Simulation summary

r2SCAN run on In-Ga-Zn oxide (amorphous, 2:1:2 metal atomic ratio), O atom (bonded to 1 In, 1 Ga and 1 Zn; 3.72 Å from the defect) at interstitial H (charge +1; as a hydroxyl; nearest metals In at 2.5 Å, Zn at 2.7 Å, In at 2.8 Å, Ga at 2.9 Å and In at 3.1 Å) (remark: not checked against measurements; a learned potential made the glass; without the cell's charged background, about 0.2 eV higher per unit of positive charge; with the core hole its sign may differ) finished: O 1s binding energy shift in the initial-state approximation, relative to the O mean in the pristine film = -0.02 eV, ΔE_B(O 1s, initial state) with respect to the same site in the defect-free cell = 0.06 eV
PBE0-D3(BJ) on r²SCAN+rVV10 geometries run on vitreous SiO2, reaction Si-O + HF → Si-F + H-O of one molecule with one Si-O bond, min. found across such bonds (remark: the same calculation in r2SCAN+rVV10 missed its lab check on reaction energies; a learned potential made the glass) finished: reaction energy ΔE referenced to the isolated molecule and the bare glass, negative if favorable = -1.07 eV